Simulation summary

At the r2SCAN+rVV10+SOC level, PbYAgS2Se (Cmcm, no. 63) shows a heat of formation of -1.18 eV per atom.